DFT results

We ran DFT (PBE) on tetragonal TiCo2Al2 [I4/mmm, tetragonal] (+2% biaxial strain in the (001) plane) and found that its lattice constant a is 2.846 Å, its unit cell dimension c is 16.70 Å, its mass per unit volume is 5.394 g/cm3, its mean NN distance is 2.542 Å, its shortest center-to-vertex distance in the Co coordination polyhedron is 2.437 Å and its distance from cobalt to the furthest atom in its first coordination sphere is 2.853 Å. We ran PET-OMat-S (machine-learned potential) on HfSnO4 [Cmmm] (+1.5% shear strain between [010] and [001]) (remark: without LO-TO splitting) and found that its highest-frequency Γ mode without LO–TO splitting is 737 cm⁻¹.